{"formula": "Rb2ZrSe3", "sg": "Cmcm", "xc": "r2SCAN+rVV10", "cell volume per atom [Å3/atom]": 34}
{"formula": "hafnium trisulfide (HfS3)", "sg": "P21/m", "xc": "r2SCAN+rVV10", "wavenumber of the softest optical phonon [cm⁻¹]": 73, "highest Γ-point phonon frequency including LO–TO splitting [cm⁻¹]": 531}